Calculated properties

Crystal  Case  Functional  Remark  Result
gaseous B(OMe)3⁺  doublet, cation of: trimethoxyborane  ωB97X-D3(BJ)  -  zero point energy (ZPE) 3.531 eV
gaseous MoOF  name: fluorooxomolybdenum  ωB97X-D3(BJ)  -  zero point energy (ZPE) 0.118 eV
gaseous MnBr(CO)4⁻  doublet, anion of: bromotetracarbonylmanganese  ωB97X-D3(BJ)  -  zero point energy (ZPE) 0.937 eV
gaseous Te(OMe)2  name: dimethoxotellurium  ωB97X-D3(BJ)  -  zero point energy (ZPE) 2.290 eV
gaseous Mo(NtBu)2H2⁺  doublet, cation of: bis(tert-butylimido)dihydridomolybdenum  ωB97X-D3(BJ)  -  zero point energy (ZPE) 7.277 eV
gaseous SnMe3(CH2tBu)⁺  doublet, cation of: trimethyl(neopentyl)tin  ωB97X-D3(BJ)  -  zero point energy (ZPE) 7.019 eV
gaseous CoCl2(PH3)  name: dichloro(phosphine)cobalt  ωB97X-D3(BJ)  -  zero point energy (ZPE) 0.803 eV; lowest harmonic vibrational wavenumber 54 cm^-1; highest harmonic frequency 2537 cm^-1
gaseous FeH(CO)  name: carbonylhydridoiron  ωB97X-D3(BJ)  -  zero point energy (ZPE) 0.361 eV; lowest harmonic vibrational wavenumber 245 cm^-1; highest harmonic frequency 2113 cm^-1
gaseous SiF3(OMe)  name: trifluoro(methoxy)silane  ωB97X-D3(BJ)  -  zero point energy (ZPE) 1.431 eV
gaseous RhCp(CO)(PMe3)⁻  doublet, anion of: carbonyl(cyclopentadienyl)(trimethylphosphine)rhodium  ωB97X-D3(BJ)  the ion is at best metastable  zero point energy (ZPE) 5.555 eV
gaseous MoO2F⁻  singlet, anion of: fluorodioxomolybdenum  ωB97X-D3(BJ)  -  zero point energy (ZPE) 0.193 eV
gaseous HfCl(OH)2⁻  singlet, anion of: chlorodihydroxohafnium  ωB97X-D3(BJ)  -  zero point energy (ZPE) 0.656 eV; lowest harmonic vibrational wavenumber 79 cm^-1; highest harmonic frequency 3760 cm^-1
gaseous ZrMeF⁺  doublet, cation of: fluoro(methyl)zirconium  ωB97X-D3(BJ)  -  zero point energy (ZPE) 0.964 eV; lowest harmonic vibrational wavenumber 81 cm^-1; highest harmonic frequency 3118 cm^-1
gaseous RuCl3⁻  quintet, anion of: ruthenium trichloride  ωB97X-D3(BJ)  -  zero point energy (ZPE) 0.071 eV
gaseous Bi(OtBu)3⁺  doublet, cation of: tris(tert-butoxo)bismuth  ωB97X-D3(BJ)  -  zero point energy (ZPE) 10.262 eV
gaseous Si(NHtBu)⁺  singlet, cation of: (tert-butylamido)silicon  ωB97X-D3(BJ)  -  zero point energy (ZPE) 3.781 eV